First-principles data

crystal, space group, functional, calculated width of the largest electronic gap close to EF [eV], calculated energy separation between the highest filled and lowest empty states [eV], measured
akimotoite (magnesium metasilicate), "R-3, no. 148", r²SCAN0+D4, 9.785, 9.785, "MgSiO3 (enstatite, Pbca): band gap = 8.8 eV (300 K, normal-incidence specular reflectance)"